Computed values

With r²SCAN+rVV10, we obtain for KCu2NbSe4 (Ama2) an E(VB) − E(VB−1) of 0.00 eV. Calculations on Na6Fe2(CO3)4(SO4) (Fddd) with r²SCAN+U yield an electron effective mass along b of 10 m₀ and an electron effective mass me* along the c direction of 11 m₀. With r2SCAN, we obtain for Ca5Pd4 (C2/m) a width of the hyperbolic region of 0.00 eV and an average interband ε₂ between 800 and 2500 nm of 32. With r2SCAN, we obtain for SrCa2Ag3 (P4/mmm) a bare Drude plasma energy of 5.58 eV, a smallest principal Drude plasma energy ħω_p of 5.23 eV, a lowest-energy plasmon of 7.18 eV, a plasmonic FOM (−Re ε/Im ε) at 633 nm of 0.34, an opaque-surface solar absorptance α_sol of 33 % and a visible light transmission (VLT) through a 10 nm film of 42 %. With r²SCAN shifted to the HSE06 gap, we obtain for Sm2Mo4O15 (P-1) a refractive index extrapolated to infinite wavelength of 2.03, an ε_inf of 4.14, a real refractive index (589 nm) of 2.09, a birefringence in the long-wavelength limit of 0.056, a Δn(589 nm) of 0.063 and an Abbe's number of 24. With r2SCAN, we obtain for LaPd4In3 (R-3m) a ΔEf of -0.68 eV atom⁻¹. With r2SCAN, we obtain for Y3Sc3CuTe2 (P-62m) an unscreened plasma frequency of 2.22 eV, a Fermi-surface rms average of vF of 2.12 ×10⁵ m/s, a ρ·λ of 23.6 ×10⁻¹⁶ Ω m², a minimum plasma energy ħω_p of 1.38 eV, a maximum Drude plasma frequency of 3.31 eV and a product of resistivity and electron mean free path along the most favourable axis of 11.0 ×10⁻¹⁶ Ω m². Calculations on Y3RhIr2 (P4/mmm) with r2SCAN yield a density of states at the Fermi level with spin-orbit coupling of 0.28 per eV per atom and a spin-orbit-corrected cohesive energy E_coh of 5.90 eV atom⁻¹. With r²SCAN+rVV10, we obtain for Cu2WTe4 (I-42m) a 3d-projected electron count per Cu site in the occupied bands of 9.7, a barycentre of the filled part of the Cu 3d band referenced to the valence band edge Ev of -2.97 eV, a 5d-projected electron count per W site in the occupied bands of 5.1, a barycentre of the filled part of the W 5d band referenced to the valence band edge Ev of -2.96 eV, a 5s-projected electron count per Te site in the occupied bands of 1.8 and a barycentre of the filled part of the Te 5s band referenced to the valence band edge Ev of -11.34 eV. Calculations on Sr2Ni4GeSb3 (P-4m2) with r2SCAN yield an unscreened plasma frequency of 4.28 eV, a Fermi-surface rms average of vF of 5.07 ×10⁵ m/s, a ρ·λ of 14.1 ×10⁻¹⁶ Ω m², a minimum plasma energy ħω_p of 3.02 eV, a maximum Drude plasma frequency of 4.79 eV and a product of resistivity and electron mean free path along the most favourable axis of 11.5 ×10⁻¹⁶ Ω m². With r²SCAN+rVV10, we obtain for Cs2AgAuBr2Cl4 (I4/mmm) a minimum gold–chlorine bond distance d_min of 2.35 Å, a minimum silver–bromine bond distance d_min of 2.51 Å and a minimum cesium–bromine bond distance d_min of 3.65 Å. Calculations on Li2CeP2 (P-3m1) with r2SCAN yield a Vzz(Li) of -0.005 ×10²¹ V/m², an EFG asymmetry parameter η at the Li site of 0.00, a magnitude of the Li quadrupole coupling constant of 0.0053 MHz, a highest NQR transition frequency for Li of 0.0026 MHz, a Vzz(Ce) of 6.21 ×10²¹ V/m² and an EFG asymmetry parameter η at the Ce site of 0.00. Calculations on beryllium dihydroxide (Be(OH)2) (P4_12_12) with r²SCAN shifted to the HSE06 gap yield a refractive index extrapolated to infinite wavelength of 1.56, an ε_inf of 2.43, a real refractive index (589 nm) of 1.57, a birefringence in the long-wavelength limit of 0.003, a Δn(589 nm) of 0.003 and an Abbe's number of 92. Measurements on Be(OH)2 (behoite (β), P212121) find a refractive index of 1.544 (mean or single listed index). Calculations on Ca2ZrWO6 (P2_1/c) with r²SCAN+U yield a bulk elastic modulus of 171 GPa. With r2SCAN, we obtain for SrMgAgSi2 (I-4m2) an optical reflectivity R at 450 nm of 43 %, an optical reflectivity R at 550 nm of 42 %, an optical reflectivity R at 633 nm of 40 % and an optical reflectivity R at 650 nm of 40 %. Calculations on Sc2CSe (P6_3/mmc) with r2SCAN yield a scandium 3d density of states at the Fermi energy per eV per scandium atom of 0.068, a carbon 2p density of states at the Fermi energy per eV per carbon atom of 0.023 and a selenium 4p density of states at the Fermi energy per eV per selenium atom of 0.038. Calculations on MnFe3 (P4/mmm) with r2SCAN yield a closest Fe–Fe contact distance of 2.48 Å and a minimum manganese–iron bond distance d_min of 2.54 Å. Calculations on cuprous phosphate (Cu3PO4) (P-43m) with r2SCAN yield a 3d-projected electron count per Cu site in the occupied bands of 9.8, an occupied Cu 3d band center relative to the Fermi level of -1.27 eV, a 3p-projected electron count per P site in the occupied bands of 1.1, an occupied P 3p band center relative to the Fermi level of -8.81 eV, a 2p-projected electron count per O site in the occupied bands of 5.1 and an occupied O 2p band center relative to the Fermi level of -6.77 eV. With r2SCAN, we obtain for ScInGe (Cmcm) a bulk elastic modulus of 76 GPa. With r2SCAN, we obtain for Sc2Ni2In (Cmmm) a modulus of rigidity (G) of 39.6 GPa, a tensile modulus of 105 GPa, a negative ratio of transverse to axial strain of 0.32, a mass per unit volume of 6.16 g cm⁻³, a bulk modulus (K) of 97.8 GPa and a universal anisotropy factor AU of 1.5. Calculations on Nb13In2 (P-1) with r2SCAN yield an elastic modulus c24 of -1.6 GPa, an elastic modulus c25 of 1.9 GPa, an elastic modulus c26 of -3.0 GPa, an elastic modulus c34 of -0.4 GPa, an elastic modulus c35 of 4.7 GPa and an elastic modulus c36 of 4.1 GPa. With r2SCAN, we obtain for Mg6CuIn (I4/mmm) an average QTAIM charge of Mg of 0.61 e, an average QTAIM charge of Cu of -1.46 e and an average QTAIM charge of In of -2.23 e. Calculations on Ca8Mg2Pd (C2/m) with r2SCAN yield a 4d-projected electron count per Pd site in the occupied bands of 9.7 and an occupied Pd 4d band center relative to the Fermi level of -2.98 eV. Calculations on SrAl7 (Fm-3m) with r2SCAN yield an unscreened plasma frequency of 6.89 eV, a Fermi-surface rms average of vF of 10.8 ×10⁵ m/s and a ρ·λ of 12.3 ×10⁻¹⁶ Ω m². Calculations on Sr2TiSi2O8 (P4bm) with r2SCAN yield an average QTAIM charge of Sr of 1.70 e, an average QTAIM charge of Ti of 2.29 e, an average QTAIM charge of Si of 3.31 e and an average QTAIM charge of O of -1.54 e. With r2SCAN, we obtain for Ti2Co3Ir3 (Pmmm) a mean atomic volume of 13.2 Å3/atom. Calculations on BiRh2Se2 (P2_1/m) with r2SCAN yield a minimum rhodium–selenium bond distance d_min of 2.45 Å and a minimum bismuth–rhodium bond distance d_min of 2.73 Å. Calculations on MgMoNi6 (P4/mmm) with r2SCAN yield a Vzz(Mg) of 0.15 ×10²¹ V/m², an EFG asymmetry parameter η at the Mg site of 0.00, a magnitude of the Mg quadrupole coupling constant of 0.715 MHz, a highest NQR transition frequency for Mg of 0.215 MHz, a Vzz(Mo) of 2.04 ×10²¹ V/m² and an EFG asymmetry parameter η at the Mo site of 0.00. With r2SCAN, we obtain for Mg2Zr2Zn (I4/mmm) an interband part of Im ε(ω) at a photon energy of 0.5 eV of 45, an interband part of Im ε(ω) at a photon energy of 0.75 eV of 52, an interband part of Im ε(ω) at a photon energy of 1 eV of 39, an interband part of Im ε(ω) at a photon energy of 1.25 eV of 31, an interband part of Im ε(ω) at a photon energy of 1.5 eV of 28 and an interband part of Im ε(ω) at a photon energy of 2 eV of 20. With r²SCAN+rVV10 shifted to the HSE06 gap, we obtain for K(NH3)OH (C2/m) a refractive index extrapolated to infinite wavelength of 1.51, an ε_inf of 2.28, a real refractive index (589 nm) of 1.52, a birefringence in the long-wavelength limit of 0.012, a Δn(589 nm) of 0.012 and an Abbe's number of 55. With r2SCAN, we obtain for SrAgCuSe2 (C2/m) a Vzz(Ag) of 8.01 ×10²¹ V/m², an EFG asymmetry parameter η at the Ag site of 0.23, a Vzz(Sr) of 3.58 ×10²¹ V/m², an EFG asymmetry parameter η at the Sr site of 0.25, a magnitude of the Sr quadrupole coupling constant of 26.4 MHz and a highest NQR transition frequency for Sr of 4.38 MHz. Calculations on Mg2CoRhAs2 (Ibam) with r2SCAN yield an elastic modulus c44 of 47.7 GPa, an elastic modulus c55 of 57.7 GPa and an elastic modulus c66 of 47.0 GPa.